Compound & Symmetry & Functional & Remark & Enthalpy of mixing ΔH$_{mix}$ from the Fm-3m end members PbSe and MgSe [meV/atom] \\
\hline
cubic Pb$_3$MgSe$_4$ & Pm-3m, no. 221 & GGA-PBE & doubtful: it includes the strain energy of another functional's geometry & 84.15 \\